Computed values

Calculations on a surface F atom (bonded to Hf of the adsorbate; 0.2 Å below the adsorbate-free surface's top heavy atom) beside reacted HfCl4 (split into Cl3FHf (with F from the slab, on F) and Cl (on Si)) on Si(100)-(2×1) with two F atoms per dimer, one at each end (adsorbate coverage of 0.85 per nm²) with r2SCAN on r2SCAN+rVV10 geometries (remark: other products may be lower) yield a F Bader charge (ground state) of -0.71 e and a Bader charge on F in the core-hole state, including the charge of the hole of 0.01 e.

With transition-state theory on rev-vdW-DF2//r2SCAN+rVV10, we obtain for the reaction Hf(MeCp)2Me(OMe) → Hf(MeCp)2(OMe)* + Me* (Hf(MeCp)2Me(OMe) = methoxo(methyl)bis(methylcyclopentadienyl)hafnium) at a full inhibitor layer of bis(dimethylamino)dimethylsilane (bound by SiMe2(NMe2)2 → SiC4H12N* + C2H6N*; 1.3 per nm²) on clean W(110) surface (10 Pa gas pressure, 1.48 nm² cell) (remark: not checked against measurements; an unconfirmed saddle; the inhibitors move aside, over an unknown barrier; with estimated vibrations) a base-10 logarithm of the unimolecular rate constant from the adsorbed state in s⁻¹ at 250 °C of -10.1.

With ωB97M-V//PBE0-D3(BJ), we obtain for the gas-phase reaction Pt(EtCp)2 → Pt(EtCp) + EtCp (remark: not checked against measurements) a bond dissociation enthalpy (BDE) at 298 K of 333.7 kJ mol⁻¹, a Δ<sub>r</sub>G (298 K, 1 bar) of 267 kJ mol⁻¹, a Δ<sub>r</sub>G (500 K, 1 bar) of 219 kJ mol⁻¹ and a Δ<sub>r</sub>G (700 K, 1 bar) of 172 kJ mol⁻¹.

With transition-state theory on HSE06-D3(BJ)//r2SCAN+rVV10, we obtain for the reaction C-H* + RuO4 → C-(RuO4·H)* at a full inhibitor layer of butanoic acid (bound by nPrCOOH + OH* → C4H7O2* + H2O; 0.7 per nm²) on methyl-terminated amorphous SiO<sub>2</sub> with residual OH (2.8 Si-CH<sub>3</sub> and 1.4 OH per nm²), a model of SiOCH (10 Pa gas pressure, 1.45 nm² cell) (remark: not checked against measurements; one patch of a glass that a learned potential made; the slab may have a lower form; with estimated vibrations) a log10 of the net rate per site in s⁻¹ at 150 °C, for this reaction in the absence of competing ones of -7.6, a log10 of the net rate per site in s⁻¹ at 250 °C, for this reaction in the absence of competing ones of -6.1 and a log10 of the net rate per site in s⁻¹ at 350 °C, for this reaction in the absence of competing ones of -5.1.

Calculations on MoCl5 adsorbed on a full inhibitor layer of 3-hexyne (bound by hexyne → C6H9* + ½ H2; 3.3 per nm²) on clean Mo(110) surface (10 Pa gas pressure, 1.54 nm² cell) with transition-state theory on r2SCAN+rVV10 (remark: not checked against measurements; each molecule is taken to wait as the bound ion; the adsorbed precursor is ionized, so this holds only at about one per cell; with estimated vibrations) yield a log10 θ<sub>mol</sub>,eq (fractional, non-reactive) at 400 °C of -1.4.

With PBEsol + Boltzmann transport, we obtain for CaAg (space group Cmcm, no. 63) (remark: the same calculation in r2SCAN missed its lab check) an electron-phonon resistivity at 295 K along [100] of 14.2 μΩ-cm, a phonon-limited electrical resistivity along b at 295 K of 12.8 μΩ-cm, an electron-phonon resistivity at 295 K along [001] of 6.83 μΩ-cm and a direction-averaged phonon-limited resistivity at 295 K of 10.2 μΩ-cm.

With harmonic transition-state theory on optB88-vdW//rev-vdW-DF2, we obtain for SiI* → I* + Si* on the Si-terminated C54-TiSi<sub>2</sub>(111) surface (remark: the same calculation in rev-vdW-DF2 missed its lab check on barriers; the saddle is mainly another motion than the bond's breaking) a log10 of the forward rate constant in s⁻¹ at 200 °C of 8.5, a log10 of the forward rate constant in s⁻¹ at 300 °C of 9.2 and a log10 of the forward rate constant in s⁻¹ at 400 °C of 9.6.

With r2SCAN + Landauer transport, we obtain for aluminum in place of rhodium at an asymmetric 52.2° Σ75 (3 -4 0)/(2 -11 10) grain boundary in RhAl with the CsCl structure (6.01 antisite defects per nm², lowest-energy structure found) (remark: this method missed its lab check on pure metals' clean boundaries; includes any change in the boundary's own structure) an increase in resistance-area product over the clean boundary of -0.62 fΩ m².

Calculations on the aqueous cleavage of the Si-O bond of SiF3-OSi(OH)F2 (a cluster model of SiO2) by F⁻ (3 further explicit waters, etchant at 1 mol/L, associative path) with PBE0-D3(BJ)/SMD//B3LYP-D4 (remark: this method missed its lab check; the change with temperature is unreliable) yield a log10 of the Eyring rate constant per bond (s⁻¹) at 80 °C and 1 M etchant of 5.5.

Calculations on an O atom (bonded to 2 Ga and 1 Zn; 3.06 Å from the defect) at interstitial H (charge +1; as a hydroxyl; nearest metals Ga at 2.5 Å, In at 2.7 Å, Zn at 2.7 Å, In at 2.9 Å and Ga at 2.9 Å) in amorphous 1:2:1 indium-gallium-zinc oxide with DFT (r2SCAN) (remark: not checked against measurements; a learned potential made the glass; without the cell's charged background, about 0.2 eV higher per unit of positive charge; with the core hole its sign may differ) yield an O 1s BE shift (initial state only) vs. mean O BE of the defect-free film of -0.16 eV and a change in the atom's initial-state O 1s binding energy on introducing the defect of -0.12 eV.

With HISS, we obtain for Se on O's site in monoclinic HfO2 (space group P21/c) (on the O site with 3 Hf neighbours at a mean 2.08 Å, net spin 1 μB at charge +3 and 0 μB at charge +2) (remark: it has rearranged away from the named sites; one charge is never the lowest (negative U); such values missed their lab check) a relaxation energy in charge state +3, from the equilibrium geometry of charge state +2 of 1.24 eV, an electron–phonon coupling strength (Huang–Rhys factor) in charge state +3, from the geometry of charge state +2 of 37, an effective phonon energy ħΩ in charge state +3, along the +3/+2 configuration coordinate of 29 meV, a relaxation energy in charge state +2, from the equilibrium geometry of charge state +3 of 1.24 eV, an electron–phonon coupling strength (Huang–Rhys factor) in charge state +2, from the geometry of charge state +3 of 44 and an effective phonon energy ħΩ in charge state +2, along the +3/+2 configuration coordinate of 24 meV.

With r2SCAN + T-matrix, we obtain for a vanadium substitutional on C in zinc-blende SiC (+3 charge state, V relaxes to an interstitial-like position next to the vacated site) (remark: not checked against measurements; the defect's scattering is probably a little low; a weak resonance can come from the cell's size) a ν<sub>res</sub> for phonon scattering of 4.5 THz.

With r2SCAN-D4/SMD//B3LYP-D4 with 12 explicit outer waters, we obtain for the aqueous equilibrium [Al(C5H7O2)(H2O)4]²⁺ ⇌ [Al(C5H7O2)(OH)(H2O)3]⁺ + H⁺ (ligand, in any protonation state: acetylacetonate) (remark: the same calculation in ωB97M-V/SMD missed its lab check; the method's mean absolute error on like measurements is 2.6 log units) a pK_a at 25 °C of 6.4.

With PW6B95-D3(BJ)//ωB97X-D3(BJ), we obtain for the gas-phase ligand exchange Si(CH3)3(N(CH3)2) + Zn(C2H5)2 → Si(CH2CH3)(CH3)3 + Zn(N(CH3)2)(C2H5) (remark: not checked against measurements) a ΔH of reaction at 298 K of 18.5 kJ mol⁻¹.

Calculations on a C atom (in C10H10ClHf; bonded to H, 2 C and Hf; one of 8 alike) of reacted HfCp2Cl2 (split into C10H10ClHf (on Ru) and Cl (on Ru)) on clean Ru(0001) surface (adsorbate coverage of 0.99 per nm²) with r2SCAN on r2SCAN+rVV10 geometries (remark: other products may be lower) yield a C Bader charge (ground state) of -0.13 e and an initial-state ΔBE(C 1s) range across like atoms (max − min) of 0.19 eV.

With r2SCAN-D4//PBE0-D3(BJ), we obtain for the gas-phase reaction Zr(NEt2)(OMe)3 → ZrH(OMe)3 + EtN=CHMe (remark: not checked against measurements) an enthalpy change of the reaction at 298 K of 172.1 kJ mol⁻¹.

With r2SCAN ΔSCF, we obtain for O<sub>i</sub>–O<sub>i</sub> in beta-Ga<sub>2</sub>O<sub>3</sub> (charge +2, on the O site with 3 Ga at 1.84 to 1.94 Å, atom: O with 2 O at 1.42 to 1.44 Å and 1 Ga at 2.15 Å, part of the defect) (remark: such values missed their lab check; less sure, as charge may have moved towards the hole) an O 1s binding energy minus its site-averaged value in the defect-free lattice of 5.56 eV and a core-hole screening component of the O 1s XPS chemical shift with respect to the mean over oxygen sites in the defect-free crystal of -0.47 eV.

With rev-vdW-DF2, we obtain for the CH<sub>3</sub>N(CH<sub>3</sub>)CHCN(CH<sub>3</sub>)CH<sub>3</sub>* + O* → CH<sub>3</sub>N(CH<sub>2</sub>)CHCN(CH<sub>3</sub>)CH<sub>3</sub>* + OH* step on the (0001) surface of Co (remark: not checked against measurements) a ΔE of reaction with adsorbates at infinite separation of 0.17 eV.

Calculations on an O atom (bonded to H and C, and to Zn of the surface; donating an H bond to O) of intact adsorbed acetic acid on ZnO(0001) (wurtzite, hydroxylated, 5.6 bridging OH/nm²) (adsorbate coverage of 0.92 per nm²) with r2SCAN+rVV10 (remark: the slab has an unscreened polarization field; at best metastable, as a reacted form is lower; a bond of the surface opens) yield a d_O-H of 0.99 Å, a d_O-C of 1.49 Å, a distance from adsorbate O to the bonded surface Zn atom of 2.06 Å, a r(H···O) as hydrogen-bond donor of 1.75 Å and a z − z(top heavy atom of the adsorbate-free surface) of 0.6 Å.

With r2SCAN+rVV10//PBE0-D3(BJ), we obtain for the gas-phase reaction SiH2I2 → SiHI + HI (remark: the same calculation in ωB97M-V missed its lab check on main-group barriers; the saddle lies below the separated products) an Eyring activation enthalpy at 298 K (single step) of 249.2 kJ mol⁻¹.

Calculations on gaseous Ru(NMe2) (name: (dimethylamido)ruthenium) with PBE0-D3(BJ)//ωB97X-D3(BJ) (remark: not checked against measurements) yield a vertical electron affinity EA_v of 0.57 eV, an adiabatic electron affinity EA_ad of 0.62 eV and a vertical detachment energy of the anion of 0.61 eV.

Calculations on the point defect Fe<sub>i</sub> in ordered Sc<sub>0.125</sub>Al<sub>0.875</sub>N (space group Cm, no. 8) (ordered alloy, under the most favorable growth conditions for the defect, Δμ_Fe = 0 eV relative to the elemental phase) with r2SCAN with HSE06 band edges (remark: a lower state may be missing; an unsure finite-size correction; not checked against measurements) yield a formation energy at the VBM for charge state +4 of -1.36 eV and a formation energy at the VBM for charge state +3 of -1.67 eV.

Calculations on an In atom (bonded to 5 O; to 6 O without the defect; 2.65 Å from the defect) at an O vacancy holding one H (charge -1; as H on metal; the missing O was bonded to 2 In and 1 Ga; nearest metals Ga at 1.7 Å, In at 2.6 Å, Ga at 3.2 Å, Zn at 3.3 Å and In at 3.5 Å) in amorphous InGaZnO<sub>4</sub> with a low mass density of 4.75 g cm⁻³ with DFT (r2SCAN) (remark: such values missed their lab check, which had only other elements; a learned potential made the glass; it may ionize in a larger cell; metals trap two of the electrons, and in HSE06 such forms are almost never as stable as charge +1) yield a QCC C_Q for In-115 of 342 MHz and an EFG asymmetry parameter η of 0.36.

Calculations on wurtzite GaN alloyed with Sc at 37.5% of the cation sites (fully relaxed, single Ga<sub>30</sub>Sc<sub>18</sub>N<sub>48</sub> SQS) with hybrid DFT (HSE06) (remark: the same calculation in r2SCAN+rVV10 missed its lab check) yield an optical dielectric constant normal to the c-axis of 5.39 and an electronic contribution-only relative permittivity ε<sub>∞</sub>,33, 3 ∥ c of 5.55.